Simulation summary

Formula	Theory	Remark	Result
CaO(100) covered by CuAu$_{3}$(110)	r2SCAN+rVV10	this method failed a lab check: work of separation	work of separation 1.03 J/m²
WSi$_{2}$(101) covered by CrO$_{2}$(100), fit 4	r2SCAN+rVV10	-	work of separation 3.17 J/m²; shortest interatomic distance across the interface 1.63 Å; contact potential across the interface 1.04 eV
ZnO(10$\bar{1}$0) covered by ZnF$_{2}$(110)	r2SCAN+rVV10	-	work of separation 1.18 J/m²; shortest interatomic distance across the interface 1.94 Å; interfacial dipole energy 1.31 eV
hexagonal MoS$_{2}$(0001) covered by hexagonal BN(0001)	r2SCAN+rVV10	-	work of separation 0.371 J/m²; shortest interatomic distance across the interface 3.22 Å; interfacial dipole energy -0.210 eV
rhombohedral Al$_{2}$O$_{3}$(01$\bar{1}$2) covered by Mo$_{3}$Te$_{4}$(10$\bar{1}$1)	r2SCAN+rVV10	this method failed a lab check: work of separation	work of separation 0.646 J/m²
F-43m BeSe(110) on F-43m GaN(110)	r2SCAN+rVV10	-	work of separation 0.830 J/m²; shortest interatomic distance across the interface 1.59 Å; interfacial dipole energy 0.202 eV
SbI$_{3}$(01$\bar{1}$2) covered by hexagonal MoS$_{2}$(0001)	r2SCAN+rVV10	-	work of separation 0.196 J/m²; shortest interatomic distance across the interface 3.43 Å; interfacial dipole energy 0.0408 eV
Na$_{2}$S(111) covered by NaCl(100)	r2SCAN+rVV10	-	work of separation 0.335 J/m²; shortest interatomic distance across the interface 2.69 Å; interfacial dipole energy 0.356 eV
TlF(100) covered by CaWO$_{4}$(001)	r2SCAN+rVV10	-	work of separation 0.331 J/m²; shortest interatomic distance across the interface 3.19 Å; interfacial dipole energy 0.569 eV
La$_{2}$O$_{3}$(0001) with a Be(0001) overlayer	r2SCAN+rVV10	this method failed a lab check: a work of adhesion's change between two substrates	work of separation 1.28 J/m²; work of adhesion W$_{ad}$ (at most 2γ_metal) 1.28 J/m²; contact angle 111 degrees
V$_{2}$O$_{5}$(001) covered by CaO$_{2}$H$_{2}$(0001)	r2SCAN+rVV10	-	work of separation 0.259 J/m²; shortest interatomic distance across the interface 2.36 Å; interfacial dipole energy -2.24 eV
WSe$_{2}$(0001) covered by TiS$_{2}$(0001)	r2SCAN+rVV10	-	work of separation 0.395 J/m²; shortest interatomic distance across the interface 3.51 Å; interfacial dipole energy 0.928 eV
ZnSnAs$_{2}$(100) covered by SrS(100)	r2SCAN+rVV10	-	work of separation 0.618 J/m²; shortest interatomic distance across the interface 2.50 Å; interfacial dipole energy -1.21 eV
Cu$_{2}$GeSe$_{3}$(010) covered by CeO$_{2}$(110)	r2SCAN+rVV10	-	work of separation 1.39 J/m²; shortest interatomic distance across the interface 1.78 Å; interfacial dipole energy -1.50 eV
KErTe$_{2}$(10$\bar{1}$1) covered by cubic CdS(110)	r2SCAN+rVV10	-	work of separation 0.397 J/m²; shortest interatomic distance across the interface 2.75 Å; interfacial dipole energy 0.971 eV
trigonal Pr$_{2}$O$_{3}$(0001) covered by Al$_{5}$C$_{3}$N(0001)	r2SCAN+rVV10	-	work of separation 0.984 J/m²; shortest interatomic distance across the interface 1.89 Å; interfacial dipole energy 0.208 eV
PrOBr(001) covered by LaOCl(001)	r2SCAN+rVV10	-	work of separation 0.591 J/m²; shortest interatomic distance across the interface 3.29 Å; interfacial dipole energy 0.0373 eV
SiS$_{2}$(100) covered by GaS(0001)	r2SCAN+rVV10	-	work of separation 0.114 J/m²; shortest interatomic distance across the interface 3.56 Å; interfacial dipole energy 0.0425 eV
P63mc ZnO(11-20) on R-3 MgTiO3(01-12)	r2SCAN+rVV10	-	work of separation 2.36 J/m²; shortest interatomic distance across the interface 1.94 Å; interfacial dipole energy 0.161 eV
GaSe(0001) (P6$_{3}$/mmc) covered by SnS$_{2}$(0001)	r2SCAN+rVV10	-	work of separation 0.267 J/m²; shortest interatomic distance across the interface 3.76 Å; interfacial dipole energy 0.162 eV
HfN(100) covered by CuAu$_{3}$(100)	r2SCAN+rVV10	-	work of separation 2.52 J/m²; shortest interatomic distance across the interface 2.75 Å; contact potential across the interface 2.90 eV
rhombohedral Al$_{2}$O$_{3}$(01$\bar{1}$2) covered by NiSb(10$\bar{1}$0), fit 2	r2SCAN+rVV10	this method failed a lab check: work of separation	work of separation 0.419 J/m²
P-31m Ta2N(10-10) on F-43m ZnS(110)	r2SCAN+rVV10	this method failed a lab check: work of separation	work of separation 1.93 J/m²
AlN(0001)A covered by CaMg$_{2}$N$_{2}$(0001)	r2SCAN+rVV10	-	work of separation 2.41 J/m²; shortest interatomic distance across the interface 1.94 Å; interfacial dipole energy -0.209 eV